First-principles data

r2SCAN gives MgInZr4N3 [P3m1] a ρ_calc of 6.38 g/cm³, an energy above the convex hull of competing phases of 72 meV per atom, an E_coh of 5.92 eV per atom and an electronic DOS g(EF) of 0.55 per eV per atom. r2SCAN gives Mg3Zr [P-3m1] a ρ_calc of 2.97 g/cm³, an energy above the convex hull of competing phases of 27 meV per atom, an E_coh of 2.69 eV per atom and an electronic DOS g(EF) of 0.48 per eV per atom. r2SCAN predicts that ZrGa3 [Pm-3m] has a ρ_calc of 7.29 g/cm³, an energy above the convex hull of competing phases of 40 meV per atom, an E_coh of 4.03 eV per atom and an electronic DOS g(EF) of 0.36 per eV per atom. r²SCAN+rVV10 gives TlSe-type TlInS2 [I4/mcm] a ρ_calc of 6.29 g/cm³, an energy above the convex hull of competing phases of 31 meV per atom and an E_coh of 3.47 eV per atom. r2SCAN predicts that TlAlSiS4 [P2] has a ρ_calc of 3.67 g/cm³, an energy above the convex hull of competing phases of 51 meV per atom and an E_coh of 4.05 eV per atom. r2SCAN gives rubidium uranate (Rb2UO4) [I4/mmm] a ρ_calc of 5.92 g/cm³ and an E_coh of 5.46 eV per atom. r²SCAN+rVV10 gives KTa2AsS2 [P6_3/mmc] a ρ_calc of 7.91 g/cm³, an energy above the convex hull of competing phases of 30 meV per atom, an E_coh of 5.58 eV per atom and an electronic DOS g(EF) of 0.13 per eV per atom. rev-vdW-DF2 predicts that Ti2BBr2 [R-3m] has a ρ_calc of 4.92 g/cm³, an energy above the convex hull of competing phases of 39 meV per atom and an electronic DOS g(EF) of 0.33 per eV per atom.